Formula & Space group & Case & Functional & Remark & Result \\
\hline
beta-Si3N4 & P63/m & C on N's site next to a vacancy of N, charge 0, Cs symmetry, local vibrational mode: the only one, mainly a stretch of Si-C & DFT (r2SCAN) & - & kinetic energy distribution (KED) fraction for the C atom in the defect 0.73; fractional contribution to the mode kinetic energy from a Si neighbour 1.68 Å away from the C of the defect 0.18; tilt of the defect C atom's oscillation direction away from the c-axis 90 ° \\
hexagonal Zr5Sn3C & P63/mcm & geometry optimized at the r²SCAN level & HSE06 + Boltzmann transport with a constant mean free path & not checked against measurements & orbital MR (B ⊥ I, Bλ = 100 T nm, three-axis average) 2.5 %; orbital MR (B ⊥ I, Bλ = 1000 T nm, three-axis average) 55 %; longitudinal orbital magnetoresistance Δρ/ρ at Bℓ = 100 T nm, averaged over three axes 1.2 %; longitudinal orbital magnetoresistance Δρ/ρ at Bℓ = 1000 T nm, averaged over three axes 15 % \\
gaseous YCl3(AsH3) & - & name: (arsine)trichloroyttrium & ωB97M-V//ωB97X-D3(BJ) & an electronic state is unsure & E(cation, optimized) − E(cation, neutral geometry) -1.46 eV \\
*CH3CCHCCH3 → *CH3CCHCCH2 + *H on the Al/Ni-terminated NiAl(110) facet & - & - & optB88-vdW//rev-vdW-DF2 & not checked against measurements & surface reaction energy ΔE, each adsorbate in its own cell -0.07 eV \\
clean Mo(110) & - & inhibitor layer of 1,3-dimethylimidazol-2-ylidene (bound by IMe → C5H7N2* + ½ H2), surface cell area 1.54 nm², 0.7 molecules nm⁻² & r2SCAN+rVV10 & - & average carbon–molybdenum distance for the bonds that attach the adsorbate to the surface 2.38 Å; average nitrogen–molybdenum distance for the bonds that attach the adsorbate to the surface 2.15 Å; mean Bader charge of the largest adsorbed fragment of a molecule -1.39 e; change in the cell's dipole moment from the uninhibited surface (positive if its positive end points outward) 0.69 e Å \\
Cu atom inserted into amorphous Si4O5N2 & - & defect charge +1, EF at mid-gap, mean over cells (lowest-energy site in each) & PBEsol on r2SCAN geometries & not checked against measurements; a learned potential made the glass & solution energy relative to bulk Cu 1.41 eV; E_sol (ref. free Cu atom) -2.67 eV \\
net deposition reaction Ni(CH2CHCH2)2 (g) + 2 SiH2I2 (g) -> NiSi2 (s) + 3 C2H2 (g) + 4 H2 (g) + 2 I2 (g) & - & - & RPBE//rev-vdW-DF2 & this method missed its lab check, putting depositions too far uphill & ΔE_elec of reaction 7.49 eV; ΔrG at 200 °C, pi = 1 bar for every gas 3.16 eV; ΔrG at 300 °C, pi = 1 bar for every gas 2.40 eV; ΔrG at 400 °C, pi = 1 bar for every gas 1.63 eV \\
Si(100)(2×1)-H, one H atop each dimer atom & - & etch step (*Ge)2(*SiH)SiF + HF(g) → (*Ge)(*SiH)SiF2 + *GeH (HF breaking the Si-Ge back bond; Ge in place of two of the site's Si neighbours), in-plane supercell area: 1.18 nm2 & ωB97M-V//r2SCAN+rVV10 & r2SCAN+rVV10 missed its lab check on barriers & E(TS) − E(adsorbed state) 1.67 eV; energy of the TS referenced to the separated reactants 1.30 eV; Ea,rev 2.03 eV \\
Pt cluster of 4 atoms on the hydroxylated α-Al2O3(0001) surface, with 15.3 bridging OH per nm² & - & most stable structure located, not reacted with the substrate & HSE06+D3(BJ)//r2SCAN+rVV10 & the same calculation in r2SCAN+rVV10 missed its lab check & average adatom–adatom binding energy per atom of the cluster, isolated-adatom reference (positive = attractive) 1.38 eV; energy released per atom on forming the adsorbed cluster from free gas-phase atoms (positive if exothermic) 3.17 eV; fragmentation energy into adsorbed clusters of 2 and 2 atoms 2.82 eV \\
addition channel of the gas-phase MoO2Cl2 + SiH4 reaction leading to Mo(SiH3O)(OH)Cl2 & - & - & CCSD(T)//ωB97X-D3(BJ) & not checked against measurements & molar reaction enthalpy ΔrH at T = 298 K -36.1 kJ/mol \\
two-atom system of uncharged Ni and Hf in free space & - & lowest-energy electronic solution found, head-on encounter, energy as ECM & scalar-relativistic CCSD(T) & not checked against measurements; lacks spin-orbit coupling, which matters here & r_min at 1 eV 1.672 Å; r_min at 30 eV 1.270 Å; r_min at 100 eV 1.047 Å \\
the gas-phase ion-pair formation e⁻ + ReOF4 → ReF4⁺ + O⁻ + e⁻ & - & - & r2SCAN-D4//ωB97X-D3(BJ) & not checked against measurements & thermochemical threshold Eth(0 K) 14.68 eV \\
hydroxylated (-111) face of monoclinic-phase HfO2 bearing 2.3 terminal and 2.3 bridging OH groups per square nanometer & - & C atom (in C8H25N4Sn; bonded to 3 H and N; one of 8 alike) of reacted Sn(NMe2)4 (turned into C8H25N4Sn (with H from the slab, on Hf and O)), adsorbed at a surface density of 0.76 × 10¹⁴ per cm² & r2SCAN ΔSCF on r2SCAN+rVV10 geometries & not checked against measurements; other products may be lower & XPS chemical shift of C 1s relative to carbon bonded to 3 H and N in gaseous tetrakis(dimethylamino)tin -0.41 eV; initial-state term of the carbon 1s core-level shift (CLS), taking carbon bonded to 3 H and N in an isolated Sn[N(CH₃)₂]₄ molecule as zero 0.80 eV; final-state (screening) part of the C 1s shift (relative to C bonded to 3 H and N in gaseous Sn(NMe2)4) -1.21 eV \\
methylated amorphous SiO2 (a model of SiOCH), with 2.8 Si-CH3 and 1.4 OH per nm² & - & reaction O-H* + Ru(cymene)(chd) → O-Ru(chd)(cymene·H)* (Ru(cymene)(chd) = (1,3-cyclohexadiene)(p-cymene)ruthenium) at a full inhibitor layer of bis(dimethylamino)dimethylsilane (bound by SiMe2(NMe2)2 + H* → SiC4H12N* + C2H7N; 0.7 per nm²), 1.45 nm² cell & optB88-vdW//r2SCAN+rVV10 & not checked against measurements; one patch of a glass that a learned potential made; the slab may have a lower form & reaction energy with the products still adsorbed, referenced to the separated reactants -0.18 eV \\
one N atom replacing one O atom in amorphous In-Ga-Zn oxide (In:Ga:Zn atomic ratio 2:2:1) & - & O site, host d(O–In) = 2.10, 2.11, 2.16, 2.65 Å, EF = E_CBM, μ = ½E(N2) and ½E(O2) & DFT (r2SCAN) & a learned potential made the glass; not checked against measurements, and a related check on crystals missed; one site in one model & formation energy in charge state +1 5.49 eV; formation energy in charge state -1 3.68 eV \\
saddle point for the gas-phase MoCl5 + SiH2Cl2 → MoHCl4 + SiHCl3 ligand-exchange reaction & - & doublet pathway & ωB97X-V & - & breaking molybdenum–chlorine bond distance 2.52 Å; Mayer bond order for the Mo-Cl bond being cleaved 0.64; breaking silicon–hydrogen bond distance 1.62 Å; Mayer bond order for the Si-H bond being cleaved 0.45; forming Mo–H bond length 1.79 Å; Mayer bond order of the developing molybdenum–hydrogen bond 0.47 \\